Computed values

1. Ta2WN3 (P3, No. 143), Hf-on-W substitution, 1-in-6 replacement: SevenNet-0 (machine-learned potential) substitutional energy -2.8 eV
2. pyrite-type PtP2, Co-on-Pt substitution, 1-in-8 replacement: r2SCAN substitutional energy 1.4 eV
3. HfPt3Se5Te3 (P3m1, No. 156), Sb-on-Se substitution (site 4 of 5), 1-in-15 replacement: rev-vdW-DF2 (remark: doubtful: it includes the strain energy of another functional's geometry) substitutional energy 0.2 eV
4. Mo2Ga2C (P63/mmc, No. 194), Ge-on-Ga substitution, 1-in-16 replacement: rev-vdW-DF2 (remark: doubtful: it includes the strain energy of another functional's geometry) substitutional energy 0.1 eV
5. CaPd4Ga6 (P-6m2, No. 187), Pt-on-Pd substitution (9-fold site), 1-in-12 replacement: MACE-MPA-0 (machine-learned potential) substitutional energy -0.4 eV
6. BaTaRuAs2 (I-4m2), Sn substituting for As, 1 in 10: r²SCAN+SOC (remark: doubtful: it includes the strain energy of another functional's geometry) substitutional energy 1.6 eV
7. InAlAsSb (R3m, No. 160), Ge-on-Al substitution, 1-in-7 replacement: TPSS (remark: doubtful: it includes the strain energy of another functional's geometry) substitutional energy 1.2 eV
8. Mg2WPd9 (P4/mmm, No. 123), Al-on-Mg substitution, 1-in-8 replacement: HSE06 substitutional energy -0.7 eV
9. In3GaAs2Sb2 (Pmm2, No. 25), Sn-on-Sb substitution, 1-in-8 replacement: vdW-DF2 (remark: doubtful: it includes the strain energy of another functional's geometry) substitutional energy 0.6 eV
10. V12Al3Ge (Pmmm), Zn substituting for Al (site 2 of 2), 1 in 6: optB88-vdW (remark: doubtful: it includes the strain energy of another functional's geometry) substitutional energy 0.5 eV
11. Mo2GaC MAX phase, Nb-on-Mo substitution, 1-in-16 replacement: MACE-MPA-0 (machine-learned potential) substitutional energy -0.8 eV
12. Sn5Ge7 (P3, No. 143), As-on-Ge substitution (next to 4 Sn), 1-in-21 replacement: vdW-DF2 (remark: doubtful: it includes the strain energy of another functional's geometry) substitutional energy -0.1 eV
13. Pd2InSb (P-6m2, No. 187), Ga-on-In substitution, 1-in-8 replacement: PET-MAD-S 1.6 (machine-learned potential) substitutional energy 0.2 eV
14. RuSn2 (I4/mcm, No. 140), Ca-on-Sn substitution, 1-in-16 replacement: PBEsol substitutional energy -0.3 eV
15. HfPd3Te7Se (P3m1, No. 156), Pt-on-Pd substitution (site 3 of 3), 1-in-9 replacement: r²SCAN+rVV10 substitutional energy -0.3 eV
16. V6CrGa (Pm-3, No. 200), Si-on-Ga substitution, 1-in-4 replacement: TM (remark: doubtful: it includes the strain energy of another functional's geometry) substitutional energy -1.2 eV